Calculated properties

## amorphous form of InGaZnO$_4$, O atom (neighbours Ga at 1.83 Å (which has 4 O), Ga at 1.92 Å (4 O), Zn at 2.12 Å (5 O)), no defects, quench #2, broadening = 1 eV, energy calibrated to expt. ZnO peak
LAK with a full core hole on r2SCAN geometries results
remark: not checked against measurements; a learned potential made the glass
peak cross-section of the O K-edge absorption (1st of 3 peaks): 1.13 Mb
peak cross-section of the O K-edge absorption (2nd of 3 peaks): 0.75 Mb
peak cross-section of the O K-edge absorption (3rd of 3 peaks): 0.35 Mb